First-principles data

Within r2SCAN+rVV10 on rescaled rev-vdW-DF2 geometries, subsurface P_i in Ir(100) (1.7 P atoms/nm², most stable site 2.15 to 4.3 Å deep) (remark: the same calculation in rev-vdW-DF2 missed its lab check on pure metals; the real surface reconstructs, unlike this one; a host atom moved far off its site; reference state: not fully relaxed) is found to have an energy referenced to phosphorus adsorbed on the surface of 4.74 eV.